| Crystal | Symmetry | System | Functional | Remark | Result | expt. |
|---|---|---|---|---|---|---|
| CrB-type SiY | - | (001) facet, 22.8 Å thick layer | v2-sregTM | - | work function 3.20 eV | - |
| In2AlP2As | P3m1 | Zn substituting for In (site 1 of 4), 1 in 16 | GGA-PBEsol | doubtful | net spin moment of the cell 0.192 μB; largest spin moment on one atom 0.017 μB | - |
| CsF2 | I4/mmm | (001) surface, 17.8 Å film | r²SCAN+SOC | - | surface energy 0.14 J/m² | - |
| scheelite-type O4SmV | - | (101) facet, 9.3 Å thick layer | GGA-PBEsol | - | net magnetic moment 0.83 μB per atom | - |
| pyrochlore Lu2O7Ru2 | - | Pb atom occupying a Ru lattice site (Pb_Ru), substitution level 1/8 | HSE | - | density of states within about 0.4 eV of the Fermi level 0.002 states/eV per atom; net spin moment of the cell 14 μB; largest spin moment on one atom 1.425 μB | - |
| Cu4FeS2Se2 | #42 | - | r²SCAN | - | density 5.494 g/cm³; mean distance to the nearest neighbour 2.314 Å; lattice constant a 7.612 Å; lattice constant b 7.754 Å; lattice constant c 10.90 Å; mean distance from S to its 5 nearest neighbours 2.298 Å | - |
| Ta2Si | Pnma | (100) surface, 13.4 Å film | HSE | - | theoretical band gap 0.00 eV | bulk Ta2Si (I4/mcm): band gap = 0 eV (metallic, no gap) |
| SnGe4STe2Se2 | Pm | - | GGA-PBEsol | - | formation energy -0.22 eV per atom | - |